Simulation summary

[an optimally tuned hybrid with spin-orbit coupling] monoclinic mercurous tungstate (space group C2/c): calculated E_gap = 3.51 eV
[r²SCAN] Cs3Pt2Ge2Br (space group Cmcm): total magnetic moment per atom = 0.00 μ_B/atom